Task: estimate the GGA-PBEsol result for Sn4S5Te2Se [Cm] (remark: doubtful: it includes the strain energy of another functional's geometry).
Answer: formation energy referenced to the R3m phases of Sn4S5Se3 and Sn4S5Te3 -0.455 meV atom⁻¹